thorium ditelluride in Pnma, #62 was studied in r2SCAN, where its calculated band gap equals 1.6 eV.

silica in I-43m, #217 was studied in r2SCAN, where its density equals 1.78 g/cm³, its energy above competing phases equals 16 meV/atom and its cohesive energy equals 6.46 eV/atom. When SiO2 (hexagonal quartz-like) is measured, the density is 2.65 g/cm³. When SiO2 (phase not stated) is measured, the cohesive energy is 433 kcal/mol.

Within r2SCAN, the (100) CsGaTiO4 surface in Pna2_1, #33 is found to have a surface energy of 0.5 J/m².

Within r2SCAN, the (102) BaAu3Ga4 surface in P4/mmm, #123 is found to have a surface energy of 0.8 J/m².

YThSi2 in Pmma, #51 was studied in r2SCAN, where its shear modulus equals 54 GPa and its Young's modulus equals 136 GPa.

Within HSEsol, tungsten trioxide in I-42d, #122 is found to have a calculated least direct gap of 4.69 eV, a density of 5.86 g/cm³ and an energy above competing phases of 18 meV/atom. Measurements on WO3 (P21/c) find a smallest direct gap of 3.5 eV (direct optical gap, photoelectrochemical) and a density of 7.16 g/cm³ (specific gravity).

Within r2SCAN, LiMo3O2N2 in P2_1/m, #11 is found to have a bulk modulus of 221 GPa.

CaPbCdHfO6 in R3 was studied in r2SCAN, where its net moment equals 0.0 μB per atom.